Simulation summary

crystal & space group & case & method & remark & result \\
\hline
the gas-phase protolysis MoCp(CO)2(NO) + N2H4 → Mo(NH2NH)(CO)2(NO) + CpH & - & - & ωB97X-D3(BJ) & - & Mo-N distance (new bond in the first product) 1.99 Å; Mo-N Mayer bond order (new bond in the first product) 0.98; Hirshfeld charge on the Mo in the first product 0.43 e; H-C distance (new bond in the second product) 1.11 Å; H-C Mayer bond order (new bond in the second product) 0.92 \\
1T-hafnium disulphide & P-3m1 & tin atom occupying a hafnium lattice site & DFT-HSE06 & - & zero phonon line (hole capture at charge -1) 1.58 eV; relaxation energy (hole capture at charge -1) 0.33 eV; mean phonon energy (hole capture at charge -1) 35 meV; lower bound on the Huang Rhys factor (hole capture at charge -1) 9.4; classical barrier to nonradiative capture (hole capture at charge -1) 1.18 eV; emission peak if radiative (hole capture at charge -1) 1.25 eV \\
gas-phase dissociative ionization e⁻ + BH2(tBu) → BH(tBu)⁺ (rearranged) + H + 2 e⁻ & - & - & B2GP-PLYP-D3(BJ)//ωB97X-D3(BJ) & not checked against measurements & thermochemical threshold energy at 0 K 10.19 eV \\
H-covered 4H-SiC(0001) with bilayer steps & - & reaction SiH2Cl2(g) + H* → SiH2Cl* + HCl(g) (exchange with a surface group; the two bonds swap partners) at a surface C atom at a step's edge, 2.62 nm² cell & transition-state theory on HSE06-D3(BJ)//r²SCAN+rVV10 & not checked against measurements & log10 of the rate of crossing the barrier in s⁻¹ (from the gas at 1 Torr, per free site, 1100 °C) -7.1; log10 of the rate of crossing the barrier in s⁻¹ (from the gas at 1 Torr, per free site, 1350 °C) -5.3; log10 of the rate of crossing the barrier in s⁻¹ (from the gas at 1 Torr, per free site, 1600 °C) -4.0; log10 of the rate constant of crossing the barrier in s⁻¹ (from the adsorbed state, 1100 °C) 1.5; log10 of the rate constant of crossing the barrier in s⁻¹ (from the adsorbed state, 1350 °C) 3.3 \\
a-SiO2 slab with 4.1 surface OH per nm² & - & reaction [C2H2N3]* + HfCp(NMe2)3 → NMe2* + [C2H2N3]Hf(C5H5)(NMe2)2 (HfCp(NMe2)3 = (cyclopentadienyl)tris(dimethylamido)hafnium) at a full inhibitor layer of 1,2,4-triazole (bound by triazole + OH* → C2H2N3* + H2O; 3.4 per nm²), lateral cell area 1.45 nm², under 10 Pa of gas & transition-state theory on rev-vdW-DF2//r²SCAN+rVV10 & not checked against measurements; a higher saddle may lie on the way; an unconfirmed saddle; one patch of a glass that a learned potential made; the by-product is still bonded; the separated products may be too high; the slab has a lower form; with estimated vibrations & log10 of the net rate per site in s⁻¹, ignoring competing reactions (150 °C) -0.7; log10 of the net rate per site in s⁻¹, ignoring competing reactions (250 °C) -1.3; log10 of the net rate per site in s⁻¹, ignoring competing reactions (350 °C) -1.8 \\
SiN:H (amorphous, H content 20 at.%, model Si44N62H26) & - & reaction Si-H + H2O → Si-OH + H2 of one molecule with one Si-H bond, cleavage of one 1.48 Å bond chosen for a low-lying transition state, between an attacked Si bonded to 1 H and 3 N and a leaving H bonded to 1 Si & transition-state theory on r²SCAN+rVV10 & not checked against measurements; the glass is a bond-switching model; other bonds change too; no tunnelling or back reaction & log10 of the prefactor in s⁻¹ (including the zero-point term, 25 °C) 12.5; log10 of the rate constant in s⁻¹ (once the molecule is beside the bond, 400 °C) -0.8; log10 of the rate per bond in s⁻¹ (in equilibrium with the gas at 1 bar, 400 °C) -2.2; log10 of the prefactor in s⁻¹ (including the zero-point term, 400 °C) 11.8; log10 of the rate constant in s⁻¹ (once the molecule is beside the bond, 900 °C) 4.3; log10 of the rate per bond in s⁻¹ (in equilibrium with the gas at 1 bar, 900 °C) 0.8 \\
reaction Ti(N(CH3)2)2(Cp)* → Ti(N(CH3)2)2* + (Cp)* on Al-terminated Al3Ti(110) & - & - & rev-vdW-DF2 & this method missed its lab check; the saddle has no imaginary mode on a rigid slab; a much lower path may exist; DFT didn't follow the whole path & activation barrier from the adsorbed reactant 1.74 eV \\
bare W(110) & - & bis(cyclopentadienyl)dimethylhafnium adsorbed, 1.13 nm² cell & r²SCAN+rVV10 & the adsorbed molecule has a nearly broken bond & change in the cell's dipole moment on adsorption (positive if its positive end points outward) 1.03 e Å; change in work function on adsorption -1.66 eV; zero-point correction to the adsorption energy -0.13 eV; harmonic entropy of adsorption (250 °C, 1 bar) -255 J/(mol K) \\